First-principles data

With r²SCAN on r²SCAN+rVV10 geometries, we obtain for a C atom (in a molecule with no bond to the surface; bonded to 2 H, N and C; one of 4 alike) of intact adsorbed Zr(NEtMe)4 on (101) surface of α-cristobalite SiO2 bearing 2.4 trimethylsiloxy and 2.4 OH groups per square nanometer (adsorbate coverage of 0.61 per nm²) (remark: one of several forms of this termination) a Bader atomic charge q(C) in the electronic ground state of 0.45 e, a Q_Bader of C (final state, incl. core-hole charge) of -0.71 e, an adsorbate's uptake of Bader electrons in response to core ionisation (overstates the charge transfer) of 0.04 and an initial-state ΔBE(C 1s) range across like atoms (max − min) of 0.14 eV.